compound & space group & functional & result \\
\hline
Sr4V4O11 & Pm & HSE & largest atomic moment 1.43 μB; magnetisation 0.00 T; lead of parallel spins over the best other order -14 meV per magnetic atom \\
A-site-ordered perovskite CaMn3V4O12 & - & r²SCAN & largest atomic moment 3.54 μB; magnetisation 1.10 T; size of the spin polarisation at Fermi level 100 %; lead of parallel spins over the best other order 15 meV per magnetic atom \\
VCoSi & Pnma & r²SCAN & largest atomic moment 1.05 μB; magnetisation 0.00 T; lead of parallel spins over the best other order -29 meV per magnetic atom \\
Fe4Ir & R-3m & r²SCAN & largest atomic moment 2.97 μB; magnetisation 2.26 T; size of the spin polarisation at Fermi level 21 %; lead of parallel spins over the best other order 119 meV per magnetic atom \\